DFT results

copper dialuminide (CuAl₂) [I4/mcm, #140], Nb diffusion by exchange with a vacancy, Al-site substitutional–vacancy pair, vacancy also on the Al site by r²SCAN => Q_Bader(Nb), lowest-energy state 0.59 e, magnetic moment of Nb in the lowest-energy state 0 μB, relaxation volume in the lowest-energy state -11.0 Å^3, closest Nb-Al contact in the lowest-energy structure 2.81 angstrom, closest Nb-Cu contact in the lowest-energy structure 3.18 angstrom